DFT results

TiFeAl2 (F-43m) / GGA-PBEsol / cell volume per atom 13.3 A^3/atom